The recoil ejection of Mo from the surface of F-modified Mo(110) (4.8 F nm⁻² added to the bare surface) (out-of-plane outward kick to Mo, surface bonds 10 Mo-Mo and 2 Mo-F, 1.37 Å below the highest atom, 0.84 nm² cell, T 0 K) was studied in PBEsol on r²SCAN geometries (remark: the same calculation in r2SCAN missed its lab check on differences between elements' cohesive energies), where its frozen-atom removal energy (to take neutral Mo far away with every atom frozen) equals 8.66 eV.

The recoil ejection of Si from the surface of bare β-Si3N4(10-10) (kick along the outward normal to the Si atom, which has 3 Si-N bonds to the surface and lies 0.08 Å below the highest atom, 1.32 nm² cell at 0 K) was studied in r²SCAN+rVV10 on r²SCAN geometries (remark: not checked against measurements), where its frozen-atom removal energy (to take neutral Si far away with every atom frozen) equals 13.63 eV.

Within RPBE on r²SCAN geometries, the recoil ejection of F from the surface of Si(111), with one H on each top Si atom, then modified (added HF: 5.2 per nm²) (kick along the outward normal to the F atom, which has 1 F-Si bond to the surface and is outermost, 1.15 nm² cell at 0 K) (remark: the same calculation in r2SCAN missed its lab check on differences between elements' cohesive energies) is found to have a frozen-atom removal energy (to take neutral F far away with every atom frozen) of 6.45 eV.

Within PBEsol on r²SCAN geometries, the recoil ejection of Cl from the surface of hydrogen-terminated Si0.5Ge0.5 (100)-(2×1) with singly capped dimer atoms, modified by adding 2.4 × 10¹⁴ cm⁻² of HCl (topmost Cl, bonded to 1 surface Si atom, initial velocity along the outward normal, 1.22 nm² supercell, T = 0 K) (remark: not checked against measurements) is found to have a frozen-atom removal energy (to take neutral Cl far away with every atom frozen) of 4.69 eV.

The recoil ejection of O from the surface of rearranged form of fluorinated β-Ga2O3(010), with terminal F and bridging F (outward normal impulse on the oxygen atom, bound to the surface via 4 gallium neighbors and recessed 3.01 Å from the highest atom, 1.37 nm² simulation cell at 0 K) was studied in r²SCAN+rVV10 on r²SCAN geometries (remark: not checked against measurements), where its frozen-atom removal energy (to take neutral O far away with every atom frozen) equals 8.41 eV.

The recoil ejection of O from the surface of initially bare TiN(100), then modified (N replaced by 2 O: 2.8 per nm²) (kick along the outward normal to the O atom, which has 1 O-Ti bond to the surface and is outermost, 0.71 nm² cell at 0 K) was studied in RPBE on r²SCAN geometries (remark: not checked against measurements), where its frozen-atom removal energy (to take neutral O far away with every atom frozen) equals 7.35 eV.

Within HSE06 on r²SCAN geometries, the recoil ejection of GaCl from the surface of bare amorphous InGaZnO4 plus 7.7 HCl/nm² (kick along the outward normal to the group GaCl as a whole with ligands that it shared with its neighbours, which has 3 Ga-O, 1 Ga-Cl and 1 Cl-Zn bonds to the surface and whose Ga lies 4.11 Å below the highest atom, 1.16 nm² cell at 0 K) (remark: not checked against measurements; a learned potential made the glass) is found to have a frozen-atom removal energy (to take neutral GaCl far away with every atom frozen) of 8.76 eV.

The recoil ejection of O from the surface of fluorinated monoclinic ZrO2(001), with 7.5 bridging F per nm² (kick along the outward normal to the O atom, which has 3 O-Zr bonds to the surface and lies 1.75 Å below the highest atom, 1.07 nm² cell at 0 K) was studied in r2SCAN meta-GGA (remark: not checked against measurements), where its frozen-atom removal energy (to take neutral O far away with every atom frozen) equals 9.64 eV.

Within r²SCAN+rVV10 on r²SCAN geometries, the recoil ejection of HfCl from the surface of bare amorphous HfO2 plus 0.8 HCl/nm² (center-of-mass impulse on HfCl along the outward normal, with its Hf atom 2.21 Å below the highest atom and 5 Hf-O bonds to the substrate, cell area 1.19 nm², T = 0 K) (remark: not checked against measurements; a learned potential made the glass) is found to have a frozen-atom removal energy (to take neutral HfCl far away with every atom frozen) of 20.00 eV.

Within r2SCAN meta-GGA, the recoil ejection of Ga from the surface of adsorbate-free GaAs(110) (outward normal impulse on the gallium atom, bound to the surface via 3 arsenic neighbors and recessed 0.66 Å from the highest atom, 1.35 nm² simulation cell at 0 K) (remark: not checked against measurements) is found to have a frozen-atom removal energy (to take neutral Ga far away with every atom frozen) of 5.77 eV.

Within r2SCAN meta-GGA, the recoil ejection of N from the surface of initially bare Cu(110), then modified (added N: 8.4 per nm²) (kick along the outward normal to the N atom, which has 4 N-Cu bonds to the surface and is outermost, 0.72 nm² cell at 0 K) (remark: this method missed its lab check on differences between elements' cohesive energies) is found to have a frozen-atom removal energy (to take neutral N far away with every atom frozen) of 5.47 eV.

Within PBEsol on r²SCAN geometries, the recoil ejection of WF from the surface of F-modified W(110) (7.1 F nm⁻² added to the bare surface) (whole WF group kicked away from the surface along its normal, ligands shared with neighbours included, 10 W-W, 1 W-F and 1 F-W surface bonds, W 1.55 Å below the topmost atom, 0.85 nm² slab cell at 0 K) (remark: the same calculation in r2SCAN missed its lab check on differences between elements' cohesive energies) is found to have a frozen-atom removal energy (to take neutral WF far away with every atom frozen) of 10.97 eV.

The recoil ejection of MoCl3 from the surface of monolayer of MoS2, then modified (added Cl: 2.9 per nm²) (kick along the outward normal to the group MoCl3 as a whole, which has 2 Mo-S bonds to the surface and whose Mo lies 2.06 Å below the highest atom, 1.40 nm² cell at 0 K) was studied in RPBE on r²SCAN geometries (remark: not checked against measurements), where its frozen-atom removal energy (to take neutral MoCl3 far away with every atom frozen) equals 2.86 eV.

Within RPBE on r²SCAN geometries, the recoil ejection of F from the surface of F-modified Al(110) (6.7 F nm⁻² added to the bare surface) (topmost F, bonded to 1 surface Al atom, initial velocity along the outward normal, 0.90 nm² supercell, T = 0 K) (remark: the same calculation in r2SCAN missed its lab check on differences between elements' cohesive energies) is found to have a frozen-atom removal energy (to take neutral F far away with every atom frozen) of 6.90 eV.

Within PBEsol on r²SCAN geometries, the recoil ejection of Ti from the surface of bare TiC(100) (kick along the outward normal to the Ti atom, which has 5 Ti-C bonds to the surface and lies 0.10 Å below the highest atom, 0.75 nm² cell at 0 K) (remark: not checked against measurements; the free atom's calculated spin isn't the real one's) is found to have a frozen-atom removal energy (to take neutral Ti far away with every atom frozen) of 14.34 eV.

The recoil ejection of HF from the surface of clean Ge(100)-p(2×2) buckled-dimer surface after addition of 6.3 HF per nm² (centre-of-mass kick of HF away from the surface along its normal, HF not covalently bonded, F uppermost, 1.28 nm² cell, 0 K) was studied in HSE06 on r²SCAN geometries (remark: the same calculation in r2SCAN missed its lab check on differences between elements' cohesive energies), where its frozen-atom removal energy (to take neutral HF far away with every atom frozen) equals 1.07 eV.

Within r²SCAN+rVV10 on r²SCAN geometries, the recoil ejection of Zn from the surface of hydroxylated wurtzite ZnO(0001), with 5.6 bridging OH per nm² (outward normal impulse on the zinc atom, bound to the surface via 4 oxygen neighbors and recessed 2.37 Å from the highest atom, 1.08 nm² simulation cell at 0 K) (remark: not checked against measurements) is found to have a frozen-atom removal energy (to take neutral Zn far away with every atom frozen) of 7.97 eV.

The recoil ejection of Si from the surface of bare C54-TiSi2(001) (kick along the outward normal to the Si atom, which has 4 Si-Ti and 3 Si-Si bonds to the surface and is outermost, 1.57 nm² cell at 0 K) was studied in r2SCAN meta-GGA (remark: not checked against measurements), where its frozen-atom removal energy (to take neutral Si far away with every atom frozen) equals 5.42 eV.

The recoil ejection of S from the surface of single WS2 sheet (recoil of the topmost S atom (3 S-W bonds to the surface) at 50° to the outward normal, random open azimuth, 1.39 nm² supercell at 0 K) was studied in r²SCAN+rVV10 on r²SCAN geometries (remark: not checked against measurements), where its frozen-atom removal energy (to take neutral S far away with every atom frozen) equals 6.49 eV.

Within RPBE on r²SCAN geometries, the recoil ejection of Rh from the surface of clean Rh(111) surface (topmost Rh atom kicked along the outward surface normal, bonded by 9 Rh-Rh bonds, 0.75 nm² supercell, T = 0 K) (remark: the same calculation in r2SCAN missed its lab check on differences between elements' cohesive energies) is found to have a frozen-atom removal energy (to take neutral Rh far away with every atom frozen) of 6.13 eV.

Within r²SCAN+rVV10 on r²SCAN geometries, the recoil ejection of In from the surface of bare In0.5Ga0.5As(110) (kick along the outward normal to the In atom, which has 3 In-As bonds to the surface and lies 0.71 Å below the highest atom, 1.46 nm² cell at 0 K) (remark: not checked against measurements) is found to have a frozen-atom removal energy (to take neutral In far away with every atom frozen) of 5.56 eV.

The recoil ejection of O from the surface of pristine rutile TiO2(110) (recoil of the topmost O atom (2 O-Ti bonds to the surface) at 50° to the outward normal, random open azimuth, 1.15 nm² supercell at 0 K) was studied in RPBE on r²SCAN geometries (remark: not checked against measurements), where its frozen-atom removal energy (to take neutral O far away with every atom frozen) equals 7.58 eV.

The recoil ejection of HCl from the surface of rearranged form of amorphous Al2O3 with OH, then modified (added HCl: 7.2 per nm²) (kick along the outward normal to the group HCl as a whole, which has no covalent bonds to the surface and whose Cl is outermost, 1.11 nm² cell at 0 K) was studied in PBEsol on r²SCAN geometries (remark: not checked against measurements; a learned potential made the glass), where its frozen-atom removal energy (to take neutral HCl far away with every atom frozen) equals 0.40 eV.

Within RPBE on r²SCAN geometries, the recoil ejection of Cl from the surface of GaN(0001) with an Cl to top-Ga ratio of 3:4 (topmost Cl, bonded to 1 surface Ga atom, initial velocity along the outward normal, 1.05 nm² supercell, T = 0 K) (remark: not checked against measurements) is found to have a frozen-atom removal energy (to take neutral Cl far away with every atom frozen) of 3.72 eV.